DFT results

α-quartz SiO2(0001) terminated by 9.7 geminal silanols per nm², after OH → F exchange of 3.5 per nm², lateral cell area of 1.44 nm² by r2SCAN+rVV10 (remark: from a provisional projection) -> mean F-Si ICOHP (added F bonded to 1 Si) -9.03 eV, mean F-Si bond order ICOBI (added F bonded to 1 Si) 0.67